c-BN, N self-interstitial, charge +1, spin 1, about D2d symmetry, nucleus: N with 4 B at 1.52 to 1.58 Å, 2.25 Å from the atom with the most spin, mean of 8 alike
functional: DD-PBE0 on HSE06 geometries
¹⁴N isotropic hyperfine coupling constant: 4.43 MHz
axial part b of the ¹⁴N hyperfine interaction (A∥ = a$_{iso}$ + 2b): 1.36 MHz
∫(ρ↑ − ρ↓) dV over the atom's Voronoi cell: 0.038 electrons